First-principles data

Task: estimate the r²SCAN+U result for orthorhombic O$_{10}$P$_{2}$SrV$_{2}$ (space group Fdd2, orthorhombic).
Answer: absolute value of eQV_zz/h at the vanadium nucleus 2.99 MHz, highest NQR transition frequency for V 0.632 MHz, V$_{zz}$ at the P nucleus 1.83 ×10²¹ V/m² and electric field gradient asymmetry η at the phosphorus nucleus 0.26

Q: What does r²SCAN+rVV10 give for tetragonal AsCdLiS$_{4}$ (space group I$\bar{4}$, tetragonal)?
A: The absolute value of eQV_zz/h at the sulfur nucleus is 34.9 MHz and the highest NQR transition frequency for S is 17.9 MHz.